Calculated properties

Mg3 O16 Pt4 Zn5 (P2/m)
functional: the study of doping limits (r²SCAN, against HSE06's band edges)
n-type dopability limit below the conduction-band minimum (CBM): 0.65 eV
E_pin(p-type) − E_VBM: 0.72 eV
lower of the n-type and p-type doping limits: 0.65 eV

Ga2 In4 O9 (C2/m)
functional: the study of doping limits (r²SCAN, against HSE06's band edges)
n-type dopability limit below the conduction-band minimum (CBM): -1.70 eV

HgCd3Se4 (P-43m)
functional: the study of doping limits (r²SCAN+rVV10, against HSE06's band edges)
n-type dopability limit below the conduction-band minimum (CBM): -0.57 eV
E_pin(p-type) − E_VBM: -0.09 eV
higher of the two doping limits, each measured into the gap from its band edge: -0.09 eV

Cu3 Tb7 Te12 (P1)
functional: the study of doping limits (r²SCAN+rVV10, against HSE06's band edges)
n-type dopability limit below the conduction-band minimum (CBM): 0.56 eV
E_pin(p-type) − E_VBM: 0.04 eV
lower of the n-type and p-type doping limits: 0.04 eV

Cu1 K2 Li13 O16 Si4 (C2/m)
functional: the study of doping limits (r²SCAN, against HSE06's band edges)
n-type dopability limit below the conduction-band minimum (CBM): 3.89 eV

KGaS2 (I-42d)
functional: the study of doping limits (r²SCAN, against HSE06's band edges)
n-type dopability limit below the conduction-band minimum (CBM): 0.74 eV

Al7 N8 Y1 (Cm)
functional: the study of doping limits (r²SCAN, against HSE06's band edges)
n-type dopability limit below the conduction-band minimum (CBM): -0.07 eV
E_pin(p-type) − E_VBM: 0.69 eV

As3 In4 Sb1 (P2₁/m)
functional: the study of doping limits (r²SCAN+rVV10, against HSE06's band edges)
n-type dopability limit below the conduction-band minimum (CBM): -0.69 eV

S1 Te1 W1 (Cm)
functional: the study of doping limits (r²SCAN+rVV10, against HSE06's band edges)
n-type dopability limit below the conduction-band minimum (CBM): -0.75 eV

B1 C18 F15 O1 (P1̄)
functional: the study of doping limits (r²SCAN+rVV10, against HSE06's band edges)
n-type dopability limit below the conduction-band minimum (CBM): 2.67 eV
E_pin(p-type) − E_VBM: 2.70 eV

Ga2 Mg1 Te4 (Pc)
functional: the study of doping limits (r²SCAN+rVV10, against HSE06's band edges)
n-type dopability limit below the conduction-band minimum (CBM): 0.78 eV
E_pin(p-type) − E_VBM: 0.60 eV
lower of the n-type and p-type doping limits: 0.60 eV

Ca8 Cu2 O9 (C2/m)
functional: the study of doping limits (r²SCAN, against HSE06's band edges)
n-type dopability limit below the conduction-band minimum (CBM): 2.01 eV

Ge1 Li1 Se4 Y1 (Pnma)
functional: the study of doping limits (r²SCAN+rVV10, against HSE06's band edges)
n-type dopability limit below the conduction-band minimum (CBM): 0.33 eV

F30 H24 Mg9 N6 Rb3 Ru1 Tl1 (P1)
functional: the study of doping limits (r²SCAN, against HSE06's band edges)
n-type dopability limit below the conduction-band minimum (CBM): 4.05 eV

In4TiO8 (R3)
functional: the study of doping limits (r²SCAN, against HSE06's band edges)
n-type dopability limit below the conduction-band minimum (CBM): -0.09 eV

antiperovskite Sr₃SnO
functional: the study of doping limits (r²SCAN+rVV10, against HSE06's band edges)
n-type dopability limit below the conduction-band minimum (CBM): -0.63 eV
E_pin(p-type) − E_VBM: -1.27 eV
lower of the n-type and p-type doping limits: -1.27 eV

GeSi4H2Cl (C2/m)
functional: the study of doping limits (r²SCAN+rVV10, against HSE06's band edges)
n-type dopability limit below the conduction-band minimum (CBM): -0.18 eV
higher of the two doping limits, each measured into the gap from its band edge: -0.18 eV

K2HgGeSe4 (I-42m)
functional: the study of doping limits (r²SCAN+rVV10, against HSE06's band edges)
n-type dopability limit below the conduction-band minimum (CBM): 0.49 eV

HoWO4Cl (C2/m)
functional: the study of doping limits (r²SCAN, against HSE06's band edges)
n-type dopability limit below the conduction-band minimum (CBM): 0.41 eV
E_pin(p-type) − E_VBM: 0.87 eV

Mg4 Se3 Te1 (R3m)
functional: the study of doping limits (r²SCAN+rVV10, against HSE06's band edges)
n-type dopability limit below the conduction-band minimum (CBM): -0.62 eV
E_pin(p-type) − E_VBM: -0.07 eV
higher of the two doping limits, each measured into the gap from its band edge: -0.07 eV

MgGa2SnN4 (I-42m)
functional: the study of doping limits (r²SCAN, against HSE06's band edges)
n-type dopability limit below the conduction-band minimum (CBM): 0.24 eV
E_pin(p-type) − E_VBM: 1.48 eV

Be4 Cd1 Te5 (I4̄m2)
functional: the study of doping limits (r²SCAN+rVV10, against HSE06's band edges)
n-type dopability limit below the conduction-band minimum (CBM): 1.00 eV
E_pin(p-type) − E_VBM: -0.83 eV
lower of the n-type and p-type doping limits: -0.83 eV

O4 Te1 Zn1 (P2/c)
functional: the study of doping limits (r²SCAN, against HSE06's band edges)
n-type dopability limit below the conduction-band minimum (CBM): -0.77 eV
E_pin(p-type) − E_VBM: 1.52 eV

As4 Ca3 Cu2 Mg2 (P3̄m1)
functional: the study of doping limits (r²SCAN, against HSE06's band edges)
n-type dopability limit below the conduction-band minimum (CBM): 0.62 eV
E_pin(p-type) − E_VBM: -1.44 eV